Calculated properties

Within r²SCAN, for the best-conducting or the mean polarisation, Sc2Zr2OsPt3 (Pn-3m, cubic) (remark: above a zero of ε1 at 2.29 eV that is too damped to count) is found to have a lowest plasmon energy for the electric field along the most conductive direction or averaged over directions of 13.09 eV.
LiCuGa (P6_3/mmc, hexagonal) (wavelength: 250, thickness: 10) was studied in PBEsol, for the best-conducting or the mean polarisation, where its lowest plasmon energy for the electric field along the most conductive direction or averaged over directions equals 13.39 eV.
Ta3N4 (Pm-3m, cubic) (wavelength: 633, thickness: 20) was studied in PBE, for the best-conducting or the mean polarisation, where its lowest plasmon energy for the electric field along the most conductive direction or averaged over directions equals 1.89 eV.
BaIn8 (P4/mmm) was studied in r²SCAN, for the best-conducting or the mean polarisation, where its lowest plasmon energy for the electric field along the most conductive direction or averaged over directions equals 10.71 eV.
Within r²SCAN, for the best-conducting or the mean polarisation, SrCa2Cd2 (P4/mbm, tetragonal) is found to have a lowest plasmon energy for the electric field along the most conductive direction or averaged over directions of 8.09 eV.
ScThS3 (Cmcm) was studied in r²SCAN+rVV10, for the best-conducting or the mean polarisation, where its lowest plasmon energy for the electric field along the most conductive direction or averaged over directions equals 18.59 eV.
Within r²SCAN, for the best-conducting or the mean polarisation, Zr6RhTe2 (P-62m, hexagonal) is found to have a lowest plasmon energy for the electric field along the most conductive direction or averaged over directions of 17.67 eV.
MgMoPt (F-43m, cubic) was studied in r²SCAN, for the best-conducting or the mean polarisation, where its lowest plasmon energy for the electric field along the most conductive direction or averaged over directions equals 7.79 eV.
Within r²SCAN, for the best-conducting or the mean polarisation, Al2Hf5N3 (R-3m) (remark: above a zero of ε1 at 0.99 eV that is too damped to count) is found to have a lowest plasmon energy for the electric field along the most conductive direction or averaged over directions of 15.74 eV.
ThW2SiC (Cmcm, orthorhombic) was studied in r²SCAN, for the best-conducting or the mean polarisation (remark: above a zero of ε1 at 0.86 eV that is too damped to count), where its lowest plasmon energy for the electric field along the most conductive direction or averaged over directions equals 17.39 eV.
Ba2Pt4Sb2S (P-3m1, trigonal) (wavelength: 633, thickness: 10) was studied in PBEsol, for the best-conducting or the mean polarisation (remark: above a zero of ε1 at 2.41 eV that is too damped to count), where its lowest plasmon energy for the electric field along the most conductive direction or averaged over directions equals 11.32 eV.
BaPb3Sn2 (P-3m1, trigonal) (wavelength: 689, thickness: 10) was studied in r²SCAN, for the best-conducting or the mean polarisation, where its lowest plasmon energy for the electric field along the most conductive direction or averaged over directions equals 11.33 eV.
HfBH (R-3m, rhombohedral) (wavelength: 633, thickness: 10) was studied in PBEsol, for the best-conducting or the mean polarisation, where its lowest plasmon energy for the electric field along the most conductive direction or averaged over directions equals 20.90 eV.
Within r²SCAN, for the best-conducting or the mean polarisation, Li2SrHg (Fm-3m) is found to have a lowest plasmon energy for the electric field along the most conductive direction or averaged over directions of 8.21 eV.
MgHf3N4 (Pm-3m) was studied in r²SCAN, for the best-conducting or the mean polarisation, where its lowest plasmon energy for the electric field along the most conductive direction or averaged over directions equals 2.74 eV.
ordered Ba0.5Ca0.5Ni2P2 (P4/mmm, tetragonal) was studied in r²SCAN, for the best-conducting or the mean polarisation (remark: above a zero of ε1 at 1.78 eV that is too damped to count), where its lowest plasmon energy for the electric field along the most conductive direction or averaged over directions equals 13.37 eV.